Simulation summary

| formula | symmetry | case | functional | remark | result |
|---|---|---|---|---|---|
| ZrB2 (zirconium diboride) | P6/mmm | V_Zr–O complex, O next to 2 B | DFT-r2SCAN | rough, from a coarse k-mesh | relaxation volume 1.2 Å³ |
| 4H-silicon carbide | P6_3mc | nearest-neighbor Vac_C–Ga_Si pair, in its lowest form at each charge | DFT-HSE06 | not checked against measurements | relaxation volume (charge +1, Fermi level at the valence band top) 2.0 Å³; relaxation volume (charge +1, Fermi level at the conduction band bottom) 2.4 Å³; slope of the formation energy with tensile biaxial strain in the (001) plane (charge +1, Fermi level at the valence band top) -64 meV/%; slope of the formation energy with tensile strain under uniaxial stress along [100] (charge +1, Fermi level at the valence band top, minimum over orientations) -40 meV/%; slope of the formation energy with tensile strain under uniaxial stress along [100] (charge +1, Fermi level at the valence band top, maximum over orientations) -18 meV/% |
| hexagonal lanthana | P-3m1 | nearest-neighbor Si_La–N_O pair, in its lowest form at each charge | DFT-r2SCAN | not checked against measurements | relaxation volume (charge 0) -3.1 Å³; slope of the formation energy with tensile biaxial strain in the (001) plane (charge 0) 228 meV/%; slope of the formation energy with tensile strain under uniaxial stress along [100] (charge 0, minimum over orientations) 39 meV/%; slope of the formation energy with tensile strain under uniaxial stress along [100] (charge 0, maximum over orientations) 46 meV/% |
| Si2N2O (disilicon dinitride oxide) | Cmc2_1 | nearest-neighbor Vac_O–B_Si pair, in its lowest form at each charge | DFT-r2SCAN | not checked against measurements | relaxation volume (charge -1, Fermi level at the valence band top) -2.6 Å³; relaxation volume (charge -1, Fermi level at the conduction band bottom) -13.3 Å³; slope of the formation energy with tensile biaxial strain in the (001) plane (charge -1, Fermi level at the valence band top) -9 meV/%; slope of the formation energy with tensile strain under uniaxial stress along [100] (charge -1, Fermi level at the valence band top) -45 meV/% |
| beta-gallium(III) oxide | - | nearest-neighbor Zn_Ga–Ca_Ga pair, in its lowest form at each charge | DD-r2SCAN | not checked against measurements | relaxation volume (charge -1, Fermi level at the valence band top) 15.6 Å³; relaxation volume (charge -1, Fermi level at the conduction band bottom) 8.4 Å³ |
| Ge (germanium) | - | nearest-neighbor Sb_Ge–As_Ge pair, in its lowest form at each charge | DFT-r2SCAN | - | relaxation volume (charge 0) 14.7 Å³; slope of the formation energy with tensile biaxial strain in the (001) plane (charge 0) -86 meV/%; slope of the formation energy with tensile strain under uniaxial stress along [110] (charge 0, minimum over orientations) -62 meV/%; slope of the formation energy with tensile strain under uniaxial stress along [110] (charge 0, maximum over orientations) -22 meV/% |
| InP (indium phosphide) | - | nearest-neighbor Vac_P–As_P pair, in the lowest form on its migration path | DFT-HSE06 | a rival form or path lies close; the same calculation in r2SCAN missed its lab check | relaxation volume (charge -1, Fermi level at the valence band top) -19.7 Å³; relaxation volume (charge -1, Fermi level at the conduction band bottom) -33.9 Å³ |
| Co | Fm-3m | Re on Co's site | DFT-PBEsol | the same calculation in RPBE missed its lab check | relaxation volume 1.9 Å³; slope of the formation energy with tensile biaxial strain in the (111) plane -41 meV/%; slope of the formation energy with tensile strain under uniaxial stress along [100] -7 meV/% |
| α-Al2O3 | R-3c | Hf on Al's site next to Mg on Al's site, in its lowest form at each charge | DFT-HSE06 | not checked against measurements | relaxation volume (charge 0) 14.2 Å³; slope of the formation energy with tensile biaxial strain in the (001) plane (charge 0) -379 meV/%; slope of the formation energy with tensile strain under uniaxial stress along [100] (charge 0, minimum over orientations) -142 meV/%; slope of the formation energy with tensile strain under uniaxial stress along [100] (charge 0, maximum over orientations) -125 meV/% |
| C | Fd-3m | Al on C's site next to N on C's site, in its lowest form at each charge | DD-r2SCAN | - | relaxation volume (charge 0) 9.3 Å³; slope of the formation energy with tensile biaxial strain in the (001) plane (charge 0) -486 meV/%; slope of the formation energy with tensile strain under uniaxial stress along [110] (charge 0, minimum over orientations) -251 meV/%; slope of the formation energy with tensile strain under uniaxial stress along [110] (charge 0, maximum over orientations) -230 meV/% |
| monoclinic HfO2 | P21/c | Mg on Hf's site next to Nb on Hf's site, in its lowest form at each charge | DD-r2SCAN | not checked against measurements | relaxation volume (charge -2, Fermi level at the valence band top) 2.1 Å³; relaxation volume (charge -2, Fermi level at the conduction band bottom) -0.4 Å³ |
| ZnO (zinc oxide) | - | nearest-neighbor N_O–Ga_Zn pair, in its lowest form at each charge | DFT-HSE06 | not checked against measurements | relaxation volume (charge +1, Fermi level at the valence band top) 2.2 Å³; relaxation volume (charge +1, Fermi level at the conduction band bottom) 4.8 Å³; slope of the formation energy with tensile biaxial strain in the (001) plane (charge +1, Fermi level at the valence band top) -73 meV/%; slope of the formation energy with tensile strain under uniaxial stress along [100] (charge +1, Fermi level at the valence band top, minimum over orientations) -22 meV/%; slope of the formation energy with tensile strain under uniaxial stress along [100] (charge +1, Fermi level at the valence band top, maximum over orientations) -20 meV/% |
| IrAl | Pm-3m | Vac_Ir migration, self-diffusion | DFT-r2SCAN | - | relaxation volume (in the lowest state) -5.7 Å³; relaxation volume (at the transition state) 2.4 Å³ |
| PtAl2 (platinum dialuminide) | Fm-3m | V_Al–I complex, I next to 4 Pt and 6 Al | DFT-r2SCAN | rough, from a coarse k-mesh | relaxation volume 14.7 Å³ |
| ZrSiO4 | I41/amd | N on O's site next to Y on Zr's site, in its lowest form at each charge | DFT-HSE06 | the pair may not be bound; not checked against measurements | relaxation volume (charge -2, Fermi level at the valence band top) 12.8 Å³; relaxation volume (charge -2, Fermi level at the conduction band bottom) 3.9 Å³; slope of the formation energy with tensile biaxial strain in the (001) plane (charge -2, Fermi level at the valence band top) -196 meV/%; slope of the formation energy with tensile strain under uniaxial stress along [100] (charge -2, Fermi level at the valence band top, minimum over orientations) -97 meV/%; slope of the formation energy with tensile strain under uniaxial stress along [100] (charge -2, Fermi level at the valence band top, maximum over orientations) -91 meV/% |
| GaN (gallium nitride) | - | nearest-neighbor Zn_Ga–Li_Ga pair, in its lowest form at each charge | DFT-r2SCAN | the pair may not be bound; not checked against measurements | relaxation volume (charge -3, Fermi level at the valence band top) 4.1 Å³; relaxation volume (charge -3, Fermi level at the conduction band bottom) -13.0 Å³; slope of the formation energy with tensile biaxial strain in the (001) plane (charge -3, Fermi level at the valence band top) -8 meV/%; slope of the formation energy with tensile strain under uniaxial stress along [100] (charge -3, Fermi level at the valence band top, minimum over orientations) -4 meV/%; slope of the formation energy with tensile strain under uniaxial stress along [100] (charge -3, Fermi level at the valence band top, maximum over orientations) -1 meV/% |
| Ta2N | P-31m | P migration by the interstitial mechanism, at rest P takes a site of N and pushes that atom out, at the highest saddle for diffusion within the (001) plane, P next to 6 Ta and 2 N, host Ta displaced off the lattice sites | DFT-r2SCAN | rough, from a coarse k-mesh | relaxation volume 14.7 Å³ |
| Nb4N3 | I4/mmm | V_N–Cl complex, the lowest of the inequivalent N sites, Cl next to 6 Nb and 8 N | DFT-r2SCAN | rough, from a coarse k-mesh | relaxation volume 11.6 Å³ |
| alpha-quartz silica | - | nearest-neighbor Li_i–Ge_Si pair, in its lowest form at each charge | DD-r2SCAN | not checked against measurements | relaxation volume (charge +1, Fermi level at the valence band top) 6.5 Å³; relaxation volume (charge +1, Fermi level at the conduction band bottom) 27.2 Å³; slope of the formation energy with tensile biaxial strain in the (001) plane (charge +1, Fermi level at the valence band top) -33 meV/%; slope of the formation energy with tensile strain under uniaxial stress along [100] (charge +1, Fermi level at the valence band top, minimum over orientations) -23 meV/%; slope of the formation energy with tensile strain under uniaxial stress along [100] (charge +1, Fermi level at the valence band top, maximum over orientations) -2 meV/% |
| Si (silicon) | - | nearest-neighbor C_i–Sb_Si pair, in its lowest form at each charge | DD-r2SCAN | - | relaxation volume (charge +1, Fermi level at the valence band top) 20.6 Å³; relaxation volume (charge +1, Fermi level at the conduction band bottom) 17.9 Å³; slope of the formation energy with tensile biaxial strain in the (001) plane (charge +1, Fermi level at the valence band top, minimum over orientations) -249 meV/%; slope of the formation energy with tensile biaxial strain in the (001) plane (charge +1, Fermi level at the valence band top, maximum over orientations) 13 meV/%; slope of the formation energy with tensile strain under uniaxial stress along [110] (charge +1, Fermi level at the valence band top, minimum over orientations) -127 meV/%; slope of the formation energy with tensile strain under uniaxial stress along [110] (charge +1, Fermi level at the valence band top, maximum over orientations) 48 meV/% |
| NiSi2 | Fm-3m | N trapped at a vacancy of Ni, N next to 3 Si | DFT-r2SCAN | rough, from a coarse k-mesh | relaxation volume 1.0 Å³ |
| zinc-blende ZnS | F-43m | Mg on Zn's site next to a vacancy of Zn, in the lowest form on its migration path | DFT-r2SCAN | a rival form or path lies close; not checked against measurements | relaxation volume (charge -2, Fermi level at the valence band top) -3.3 Å³; relaxation volume (charge -2, Fermi level at the conduction band bottom) -22.0 Å³ |
| cubic BAs | F-43m | Cu on B's site, in its lowest form at each charge | DD-r2SCAN | the spin is unsure; not checked against measurements | relaxation volume (charge 0) 11.2 Å³; slope of the formation energy with tensile biaxial strain in the (001) plane (charge 0, minimum over orientations) -196 meV/%; slope of the formation energy with tensile biaxial strain in the (001) plane (charge 0, maximum over orientations) -136 meV/%; slope of the formation energy with tensile strain under uniaxial stress along [110] (charge 0, minimum over orientations) -145 meV/%; slope of the formation energy with tensile strain under uniaxial stress along [110] (charge 0, maximum over orientations) -49 meV/% |
| bixbyite indium(III) oxide | Ia-3 | nearest-neighbor Zn_In–Ge_In pair, in its lowest form at each charge | DFT-r2SCAN | not checked against measurements | relaxation volume (charge 0) -14.5 Å³; slope of the formation energy with tensile biaxial strain in the (001) plane (charge 0, minimum over orientations) 136 meV/%; slope of the formation energy with tensile biaxial strain in the (001) plane (charge 0, maximum over orientations) 164 meV/%; slope of the formation energy with tensile strain under uniaxial stress along [110] (charge 0, minimum over orientations) 29 meV/%; slope of the formation energy with tensile strain under uniaxial stress along [110] (charge 0, maximum over orientations) 83 meV/% |